Compound  Space group  Case  Method  Remark  Result
As1 Li1  P2_1/c  neutral arsenic vacancy (V_{As}) (site 1 of 2), in the lithium-rich limit, using a cell of 32 atoms  GGA-PBEsol  -  defect formation energy 0.17 eV
In2 Ni1  Fddd  -  GGA-PBEsol  without LO-TO splitting  top optical phonon 219 cm⁻¹
S5 Sc5 Si1  C2/m  (100) facet, 16.5 Å thick film  r²SCAN  -  density of states within about 0.2 eV of the Fermi level 0.330 states/eV per atom
TiVPtSe6  Cm  -  HSE06+D3(BJ)  doubtful: the run may have ended in a false, metastable or unconverged electronic or spin state  net moment 0.12 μB per atom
Ge6 Ir7 Y4  Im-3m  neutral native iridium interstitial (Ir_{i}), simulation box of 34 atoms  r²SCAN  -  density of states within about 0.4 eV of the Fermi level 0.346 states/eV per atom
CaYSeS  R3m  (11-20) surface, 5.9 Å film  GGA-PBEsol  -  work function 2.64 eV
Ga2 Ru2 Sc1  P4/mbm  substitutional germanium on the gallium site (Ge_{Ga}), on 1 of 12 sublattice sites  MACE-MPA-0 (machine-learned potential)  -  substitution energy 0.06 eV
AgBi2O3F  P21/m  neutral O vacancy (next to 3 Bi), 28-atom cell, from the pure elements  r²SCAN  -  defect formation energy 3.45 eV
F1 Ir1 S1  P3m1  freestanding sheet, 2-layer-thick film  rev-vdW-DF2  doubtful  electron affinity 4.04 eV
Ge2 Ni2 Si2 Ti1 V1  Fmmm  -  GGA-PBEsol  -  calculated band gap 0.00 eV
Ag1 Cl6 Cs2 Pb1  I4/m  neutral silver-on-lead antisite defect (Ag_{Pb}), simulation box of 40 atoms  HSE12s  -  density of states within about 0.4 eV of the Fermi level 0.168 states/eV per atom
LiSbS  P21/m  (100) surface, 8.8 Å film  HSEsol  -  calculated smallest direct gap 1.114 eV
Co2 Fe7  P-3m1  -  GGA-PBEsol  -  calculated band gap 0.00 eV
Pd3Au12In  P4/mmm  neutral Au vacancy (site 4 of 5), 32-atom cell  r²SCAN  -  mean outward shift of the defect site's first shell of neighbours -0.042 Å; largest shift of a host atom 0.106 Å
Ba3 Ga4 Si2  C2/m  (110) facet, 12.1 Å thick film  HSE  -  calculated band gap 0.00 eV
Ge1 O6 Sn2 Zn1  R3  substitutional aluminum on the germanium site (Al_{Ge}), on 1 of 4 sublattice sites  HSE  -  calculated widest gap near the Fermi level 1.258 eV; calculated gap between filled and empty levels 0.000 eV
Au1 P1 Sr1  Pmmm  neutral strontium vacancy (V_{Sr}) (next to 4 Au and 8 P), vs. pure elements, 24 atoms/cell  WC  doubtful: it includes the strain energy of another functional's geometry  defect formation energy 4.08 eV
Li1 S2 Sn1  R-3m  -  optPBE-vdW  -  density of states within about 0.2 eV of the Fermi level 0.369 states/eV per atom; mean Fermi velocity 4.813 10⁵ m/s
Al1 B1 Hg1 O6 Sn1  R3  -  HSEsol  -  hole mass (harmonic mean over directions) 1.707 m_e
A15 V3Au  -  substitutional palladium on the gold site (Pd_{Au}), on 1 of 8 sublattice sites  GGA-PBEsol  -  substitution energy -0.29 eV
ordered In0.2Al0.8As0.4Sb0.6  R3m  substitutional sulfur on the arsenic site (S_{As}) (site 1 of 2), 12.5% S substitution  r2SCAN0  doubtful  net spin moment of the cell 0.000 μB; largest spin moment on one atom 0.045 μB
Al1 Y4 Zn1  -  (101) surface slab, about 10 Å thick, with scandium in place of the outermost yttrium  GGA-PBEsol  -  work function 3.22 eV
O8 P1 V1 Y2  I-4m2  substitutional nitrogen on the oxygen site (N_{O}) (next to 1 P), on 1 of 24 sublattice sites  r²SCAN  -  substitution energy 5.17 eV
ordered MnAl1.5Ga1.5  C222  -  BLYP  -  calculated band gap 0.00 eV